Simulation summary

We ran rev-vdW-DF2//r2SCAN+rVV10 on SiMe3(OH) adsorbed on amorphous SiO2 with 4.1 OH per nm² (coverage 0.69 per nm², intact) (remark: the same calculation in r2SCAN+rVV10 missed its lab check; one small patch, and a learned potential made the glass; the surface is metastable, as it has a lower form) and found that its adsorption energy, defined as E(adsorbate/surface) − E(surface) − E(free adsorbate) is -1.09 eV.

When acetic acid adsorbed on Si(100)-(2×1), with one NH2 and one H on each dimer, and every NH2 on the same side of the row (not dissociated, surface concentration 0.85E14 cm-2) is calculated with r2SCAN+rVV10 (remark: not checked against measurements; at best metastable, as a reacted form is lower in r2SCAN+rVV10), the adsorption energy, defined as E(adsorbate/surface) − E(surface) − E(free adsorbate) is -0.75 eV.